First-principles data

hydroxylated monoclinic HfO2(-111), with 2.3 terminal OH and 2.3 bridging OH per nm², F atom (bonded to Mo; F-Mo 1.83 Å; one of 2 alike) of intact adsorbed MoF6, coverage 0.76 per nm² by HSE06 ΔSCF on r²SCAN+rVV10 geometries (remark: its lab check passed, but had no case like this; partly dissociated, with a bond stretched by over 18%) -> F 1s core-level binding energy (CLBE, from the surface's pre-adsorption vacuum level, aligned to one measured peak) 690.13 eV